Simulation summary

We ran r2SCAN on the (110) surface of Zr3Fe2Cu (P4/mmm) (4.4 Å film) and found that its mean distance to the nearest neighbour is 2.489 Å, its distance between the film's outermost nuclei is 2.298 Å and its shortest distance between two atoms is 2.435 Å.
We ran r2SCAN on the (0 0 1) facet of orthorhombic NiPt5Fe6 (Immm) (5.6 Å slab) and found that its mean distance to the nearest neighbour is 2.591 Å, its distance between the film's outermost nuclei is 3.814 Å and its shortest distance between two atoms is 2.564 Å.